Computed values

- Cd2AlO4 (I4/mmm): SevenNet-l3i5 (machine-learned potential) (remark: without LO-TO splitting) highest-frequency Γ mode without LO–TO splitting 707 1/cm
- Hf4Zn2Cd5 (P2/m): GGA-PBEsol (remark: without LO-TO splitting) highest-frequency Γ mode without LO–TO splitting 206 1/cm